Calculated properties

* Hf2RuNiBi2 (space group I-42d): r2SCAN meta-GGA elastic constant C13 85.11 GPa, elastic constant C33 222.7 GPa, elastic constant C44 57.58 GPa, Poisson's ratio (Hill average) 0.296, longitudinal speed of sound in a polycrystal 4.149 km/s, transverse speed of sound in a polycrystal 2.233 km/s
* Sr2Co3Sb4 (space group P-4m2): DFT (PBEsol) elastic constant C13 48.89 GPa, elastic constant C33 101.5 GPa, elastic constant C44 35.79 GPa, largest spin moment on one atom 0.801 μB, Poisson's ratio (Hill average) 0.282, longitudinal speed of sound in a polycrystal 4.196 km/s
* CoAu5 (space group P4/mmm): DFT (PBEsol) elastic constant C13 165.4 GPa, elastic constant C33 193.5 GPa, elastic constant C44 42.05 GPa, largest spin moment on one atom 1.785 μB, magnetocrystalline anisotropy (positive for an easy axis) 0.039 meV/atom, magnetocrystalline anisotropy per volume (positive for an easy axis) 0.396 MJ/m³
* Ir4As4TeS3 (space group R3): DFT (PBEsol) elastic constant C13 112.7 GPa, elastic constant C33 276.3 GPa, elastic constant C44 125.2 GPa, median energy of the optical transitions 3.778 eV, Poisson's ratio (Hill average) 0.248, longitudinal speed of sound in a polycrystal 5.542 km/s
* Ba5Sb2OTe (space group P4/mmm): DFT (PBEsol) elastic constant C13 18.42 GPa, elastic constant C33 64.00 GPa, elastic constant C44 14.36 GPa, Poisson's ratio (Hill average) 0.266, longitudinal speed of sound in a polycrystal 3.411 km/s, transverse speed of sound in a polycrystal 1.925 km/s
* Ba2Fe2OSe2H2 (space group I4/mmm): DFT (PBEsol) elastic constant C13 39.39 GPa, elastic constant C33 60.63 GPa, elastic constant C44 38.08 GPa, largest spin moment on one atom 3.249 μB, Poisson's ratio (Hill average) 0.269, longitudinal speed of sound in a polycrystal 4.186 km/s
* COSe (space group R3m), on the lattice of COS: rVV10 elastic constant C13 5.67 GPa, elastic constant C33 75.85 GPa, elastic constant C44 4.48 GPa, Poisson's ratio (Hill average) 0.299
* InB6As7 (space group R3): r2SCAN meta-GGA elastic constant C13 42.77 GPa, elastic constant C33 284.0 GPa, elastic constant C44 93.17 GPa, Poisson's ratio (Hill average) 0.170, Vickers hardness (empirical estimate) 15.35 GPa, longitudinal speed of sound in a polycrystal 6.860 km/s
* ZrFe2Sb (space group P63/mmc): r2SCAN meta-GGA (remark: not the ground state) elastic constant C13 57.00 GPa, elastic constant C33 223.3 GPa, elastic constant C44 46.78 GPa, largest spin moment on one atom 2.563 μB, Poisson's ratio (Hill average) 0.345, longitudinal speed of sound in a polycrystal 4.635 km/s
* Li2AlBSe4 (space group I-4): DFT (PBEsol) elastic constant C13 41.81 GPa, elastic constant C33 56.70 GPa, elastic constant C44 33.27 GPa, Poisson's ratio (Hill average) 0.308, longitudinal speed of sound in a polycrystal 4.455 km/s, transverse speed of sound in a polycrystal 2.345 km/s
* SnB2O3F2 (space group P31m): r2SCAN meta-GGA elastic constant C13 19.23 GPa, elastic constant C33 64.78 GPa, elastic constant C44 33.70 GPa, Poisson's ratio (Hill average) 0.191, longitudinal speed of sound in a polycrystal 5.604 km/s, transverse speed of sound in a polycrystal 3.465 km/s
* Rb2PtC6N6 (space group P-31m): DFT (PBEsol) elastic constant C13 13.45 GPa, elastic constant C33 17.28 GPa, elastic constant C44 9.53 GPa, Poisson's ratio (Hill average) 0.351, longitudinal speed of sound in a polycrystal 2.942 km/s, transverse speed of sound in a polycrystal 1.411 km/s
* Cr2FePt9 (space group P4/mmm): DFT (PBEsol) elastic constant C13 206.4 GPa, elastic constant C33 367.8 GPa, elastic constant C44 130.8 GPa, largest spin moment on one atom 3.341 μB, Poisson's ratio (Hill average) 0.317, longitudinal speed of sound in a polycrystal 4.696 km/s
* CdTiGa2 (space group P4/mmm): DFT (PBEsol) elastic constant C13 66.78 GPa, elastic constant C33 187.8 GPa, elastic constant C44 47.65 GPa, Poisson's ratio (Hill average) 0.279, longitudinal speed of sound in a polycrystal 4.830 km/s, transverse speed of sound in a polycrystal 2.673 km/s
* RuCo6Ni (space group P4/mmm): DFT (PBEsol) elastic constant C13 186.5 GPa, elastic constant C33 355.3 GPa, elastic constant C44 186.3 GPa, largest spin moment on one atom 1.639 μB, Poisson's ratio (Hill average) 0.265, longitudinal speed of sound in a polycrystal 6.532 km/s
* Fe3GaC2 (space group P63/mmc): r2SCAN meta-GGA elastic constant C13 139.5 GPa, elastic constant C33 321.2 GPa, elastic constant C44 76.83 GPa, largest spin moment on one atom 2.199 μB, Poisson's ratio (Hill average) 0.358, longitudinal speed of sound in a polycrystal 6.288 km/s
* InSbSSe2 (space group P3m1): rev-vdW-DF2 elastic constant C13 17.85 GPa, elastic constant C33 42.66 GPa, elastic constant C44 9.92 GPa, median energy of the optical transitions 2.857 eV, Poisson's ratio (Hill average) 0.312
* Hf2MnCo3 (space group R-3m): DFT (PBEsol) elastic constant C13 135.1 GPa, elastic constant C33 358.7 GPa, elastic constant C44 74.29 GPa, largest spin moment on one atom 1.861 μB, orbital moment of the most magnetic element -0.002 μB, Poisson's ratio (Hill average) 0.296
* CrCo5Cu2 (space group I4/mmm): DFT (PBEsol) (remark: doubtful) elastic constant C13 168.9 GPa, elastic constant C33 257.1 GPa, elastic constant C44 155.0 GPa, largest spin moment on one atom 1.240 μB, Poisson's ratio (Hill average) 0.285
* Y2CoPt (space group P4/mmm), at the lattice parameters of Y2CoNi: HSE06 hybrid DFT elastic constant C13 60.75 GPa, elastic constant C33 167.7 GPa, elastic constant C44 48.04 GPa, largest spin moment on one atom 1.652 μB, Poisson's ratio (Hill average) 0.280, longitudinal speed of sound in a polycrystal 4.337 km/s
* CaLa2SiO6 (space group R-3): DFT (PBEsol) elastic constant C13 101.7 GPa, elastic constant C33 264.5 GPa, elastic constant C44 49.43 GPa, Poisson's ratio (Hill average) 0.338, longitudinal speed of sound in a polycrystal 6.178 km/s, transverse speed of sound in a polycrystal 3.055 km/s
* SrLiSb (space group P63/mmc): HSE06 hybrid DFT elastic constant C13 19.17 GPa, elastic constant C33 50.92 GPa, elastic constant C44 30.16 GPa, Poisson's ratio (Hill average) 0.176, longitudinal speed of sound in a polycrystal 4.173 km/s, transverse speed of sound in a polycrystal 2.618 km/s
* NbAu2Co (space group P4/mmm): HSE06 hybrid DFT (remark: doubtful: the cell isn't fully relaxed) elastic constant C13 132.2 GPa, elastic constant C33 198.8 GPa, elastic constant C44 69.05 GPa, largest spin moment on one atom 2.477 μB, Poisson's ratio (Hill average) 0.349
* MnSi2 (space group P4/mmm): r2SCAN meta-GGA elastic constant C13 114.6 GPa, elastic constant C33 391.4 GPa, elastic constant C44 116.2 GPa, Poisson's ratio (Hill average) 0.255, longitudinal speed of sound in a polycrystal 8.352 km/s, transverse speed of sound in a polycrystal 4.789 km/s
* YInCO (space group R-3m): r2SCAN meta-GGA elastic constant C13 81.21 GPa, elastic constant C33 223.2 GPa, elastic constant C44 57.43 GPa, Poisson's ratio (Hill average) 0.264, longitudinal speed of sound in a polycrystal 6.240 km/s, transverse speed of sound in a polycrystal 3.531 km/s
* ZnAlPSe (space group R3m): optPBE-vdW elastic constant C13 35.28 GPa, elastic constant C33 133.9 GPa, elastic constant C44 31.88 GPa, Poisson's ratio (Hill average) 0.270, longitudinal speed of sound in a polycrystal 5.565 km/s, transverse speed of sound in a polycrystal 3.123 km/s
* ZrIr (space group P4/mmm): DFT-LDA elastic constant C13 213.6 GPa, elastic constant C33 329.5 GPa, elastic constant C44 62.29 GPa, Poisson's ratio (Hill average) 0.396, longitudinal speed of sound in a polycrystal 4.637 km/s, transverse speed of sound in a polycrystal 1.925 km/s
* Ni3Au (space group P63/mmc), at the lattice parameters of Ni3In: DFT (PBEsol) elastic constant C13 131.8 GPa, elastic constant C33 296.6 GPa, elastic constant C44 49.89 GPa, largest spin moment on one atom 0.541 μB, Poisson's ratio (Hill average) 0.378, longitudinal speed of sound in a polycrystal 4.348 km/s
* MgCdZn2Se4 (space group I-42m): DFT (PBEsol) elastic constant C13 48.76 GPa, elastic constant C33 77.18 GPa, elastic constant C44 27.67 GPa, Poisson's ratio (Hill average) 0.340, longitudinal speed of sound in a polycrystal 4.137 km/s, transverse speed of sound in a polycrystal 2.037 km/s
* Zn2SnSiP4 (space group I-4): r2SCAN meta-GGA elastic constant C13 60.62 GPa, elastic constant C33 128.1 GPa, elastic constant C44 65.17 GPa, Poisson's ratio (Hill average) 0.247, longitudinal speed of sound in a polycrystal 6.088 km/s, transverse speed of sound in a polycrystal 3.528 km/s
* Yb2O2S (space group P-3m1), P = 3 GPa: r2SCAN meta-GGA elastic constant C13 97.32 GPa, elastic constant C33 251.8 GPa, elastic constant C44 98.27 GPa, Poisson's ratio (Hill average) 0.273, longitudinal speed of sound in a polycrystal 5.398 km/s, transverse speed of sound in a polycrystal 3.018 km/s
* Co2Pt4AuCu (space group P4mm): DFT (PBEsol) elastic constant C13 193.2 GPa, elastic constant C33 292.6 GPa, elastic constant C44 86.54 GPa, largest spin moment on one atom 1.956 μB, Poisson's ratio (Hill average) 0.345, longitudinal speed of sound in a polycrystal 4.456 km/s